Within HSE06, a 2D slab of HfVTe₄ is found to have a largest spin moment on one atom of 1.840 μB.
Within PBE, K₂MnPI (Ima2, no. 46) (+1% biaxial strain in the (100) plane) (remark: not the ground state) is found to have a mean electron effective mass of 1.11 electron masses.
WCr₂B₃ (Cmcm, no. 63) was studied in r²SCAN, where its density of states within about 0.4 eV of the Fermi level equals 0.571 states/eV per atom.
Within PBE, wurtzite BP (P63mc) is found to have a theoretical band gap of 1.08 eV. When BP (zinc blende, F-43m) is measured, the band gap is 2.0 eV.